r2SCAN run on amorphous InGaZnO4 (a-InGaZnO4), Zn atom (bonded to 4 O; 3.81 Å from the defect) at an O vacancy (charge +2; the missing O was bonded to 1 Ga and 2 Zn; nearest metals Zn at 2.0 Å, Zn at 2.0 Å, Ga at 2.6 Å, Ga at 2.9 Å and In at 3.7 Å) (remark: not checked against measurements; a learned potential made the glass; includes a lasting rearrangement of the glass; without the cell's charged background, about 0.2 eV higher per unit of positive charge; with the core hole its sign may differ) finished: initial-state ΔBE(Zn 1s) vs. the Zn mean in the defect-free film = 0.25 eV, defect-induced initial-state shift in the Zn 1s binding energy of the same atom = -0.26 eV
PBEsol run on wurtzite Al0.67Sc0.33N with La on 8.33% of the cation sites, (0001) film at +2% biaxial strain, one quasi-random Al28Sc16La4N48 cell, uniform polarization reversal through the layered hexagonal structure (remark: not checked against measurements) finished: switching barrier Eb = 155.7 meV per formula unit, ΔE(reversed − initial), same dopant site occupancy = 10.6 meV per formula unit, spontaneous polarization Ps (half the switched charge along c) = 88.9 μC/cm²
PBEsol run on fcc Cu(111) / Ir2Si-terminated MnP-type IrSi(101) junction, stack given from the bottom upwards, 10:2 matched surface cells, coherency strain up to 2.2%, azimuthal misorientation 7° between successive crystals' close-packed rows (remark: the same calculation in r2SCAN missed its lab check; an idealized interface) finished: interfacial work of adhesion, IrSi overlayer on Cu = 3.12 J/m²
ωB97M(2)//PBE0-D3(BJ) run on gas-phase reaction VCl3(NEt2) → VCl3 + NEt2 (remark: not checked against measurements) finished: BDE_298 = 299.5 kJ mol⁻¹
rev-vdW-DF2 run on Mo(CH2CHCH2)4(g) + 6 O2(g) → Mo(s) + 12 CO(g) + 10 H2(g) (remark: this method missed its lab check, putting depositions too far uphill) finished: reaction energy (electronic) = -9.52 eV, reaction free energy at 200 °C with each gas at 1 bar = -22.25 eV, reaction free energy at 300 °C with each gas at 1 bar = -24.41 eV, reaction free energy at 400 °C with each gas at 1 bar = -26.58 eV
G0W0@r2SCAN + r2SCAN+rVV10 relaxation energies run on h-boron nitride, substitutional Sn impurity at the B site (remark: the host's gap may be too narrow; not converged with the cell's size; not checked against measurements) finished: donor level (1+/0) above Ev = 2.56 eV, acceptor level (0/1−) above Ev = 2.99 eV
ωB97X-D3(BJ) run on gaseous Zn(NH2), name: amidozinc finished: Zn partial atomic charge (Hirshfeld) = 0.27 e, Hirshfeld charge on the NH2 ligand = -0.27 e, net Hirshfeld spin population at the Zn site = 0.83, sum of Hirshfeld atomic spin populations over the amido ligand = 0.17
vdW-DF2 run on GeCl4 adsorbed on the clean RuAl(110) surface, coverage 1.00 per nm², reacted: split into GeCl (on Ru) and 3 × Cl (on Al and Ru), 3 Ge-Cl bonds opened finished: shortest bond from adsorbate Ge to surface Ru = 2.39 Å
ωB97M-V/SMD//B3LYP-D4 with 12 explicit outer waters run on the aqueous equilibrium [YF(H2O)7]²⁺ + F⁻ ⇌ [YF2(H2O)6]⁺ + H2O (remark: this method missed its lab check; the method's mean absolute error on like measurements is 1.8 log units) finished: log10 of the association constant at 25 °C = 2.9, ΔG°_rxn(25 °C) = -16.6 kJ mol⁻¹
r2SCAN ΔSCF on r2SCAN+rVV10 geometries run on β-Si3N4(0001) slab terminated by 6.0 NH2 and 6.0 NH per square nanometer of surface, Cl atom (in Cl4H2NSi2; bonded to Si; Cl-Si 2.05 Å; one of 3 alike) of the adsorbed product of the step N-Si(SiCl3)Cl2* + NH3 → N-Si(SiCl3)Cl(NH2)* + HCl (earlier: Si2Cl6 binds at N-H and loses Cl as HCl; SiCl3 = trichlorosilyl), θ = 0.67 nm⁻² (remark: not checked against measurements; the product may have lower forms) finished: ΔBE(Cl 2p3/2) vs. Cl bonded to Si in Si2Cl6(g) = -2.14 eV, initial-state contribution to the Cl 2p3/2 core-level shift relative to Cl bonded to Si in gas-phase Si2Cl6 = -1.23 eV, final-state contribution to the Cl 2p3/2 core-level shift relative to Cl bonded to Si in gas-phase Si2Cl6 = -0.91 eV
binary-encounter-Bethe (BEB) theory on Hartree-Fock orbitals with an ωB97M-V threshold run on gaseous InMe(OH2), name: aqua(methyl)indium (remark: not checked against measurements) finished: maximum total electron ionization cross section σ_max = 10.3 Å², electron impact energy at maximum σ_ion = 71 eV
r2SCAN run on single water molecule incorporated molecularly or as two hydroxyl groups in amorphous indium gallium zinc oxide (In:Ga:Zn = 3:1:2), at a site beside a void where it rests at charge 0 as two hydroxyls, with O bonded to Zn at 1.97 Å, Zn at 2.04 Å, In at 2.34 Å, and O bonded to Zn at 1.95 Å, Zn at 2.16 Å, In at 2.28 Å (remark: a learned potential made the glass; not checked against measurements, and a related check on crystals missed; one site in one model; includes a lasting rearrangement of the glass) finished: E(2 OH) − E(intact molecule) = -0.14 eV
ωB97M-V//ωB97X-D3(BJ) run on gas-phase dissociation Ru(dmbd)(CO)2 → Ru(dmbd)(CO) + CO, dmbd: 2,3-dimethylbutadiene (remark: not checked against measurements) finished: bond dissociation energy at 0 K = 1.76 eV
HSE06 on r2SCAN+rVV10 geometries run on polar orthorhombic (Pca21) ZrO2 with Ti on 25% of the cation sites, stress-free, one quasi-random Zr24Ti8O64 cell, uniform polarization reversal with the polar and spacer layers swapping roles finished: theoretical band gap (at the transition state) = 4.85 eV
r2SCAN + T-matrix and Boltzmann transport run on zinc blende gallium(III) antimonide, substitutional Si impurity at the Sb site, q = -1, defect density 1×10²⁰ cm⁻³, without phonon-carrier scattering (remark: this method missed its lab check on dopants that give free carriers; the defect's scattering is probably a little low) finished: LTC at room temperature with a 20 nm boundary MFP = 3.86 W/mK, LTC at room temperature with a 100 nm boundary MFP = 8.34 W/mK, LTC at room temperature with a 1000 nm boundary MFP = 17.1 W/mK
r2SCAN+rVV10 run on t-Hf0.75Zr0.25O2:Al (P42/nmc) with 12.5% Al on the cation sublattice and 3.12% charge-compensating V_O on the O sublattice, σ = 0, single SQS configuration, Hf21Zr7Al4O62 (remark: the tetragonal cell is distorted, and is tetragonal only on average) finished: density (ρ) = 8.682 g/cc, effective frequency of the polar phonons = 211 cm^-1